Simulation summary

r2SCAN gives PtTe5 [No. 10] a minimum first-shell distance around Pt of 2.720 Å and a distance from Pt to its farthest first-shell neighbor of 2.730 Å.

r²SCAN+D3(BJ) predicts that PtSeTe [No. 12] has a minimum first-shell distance around Pt of 2.522 Å and a distance from Pt to its farthest first-shell neighbor of 2.684 Å.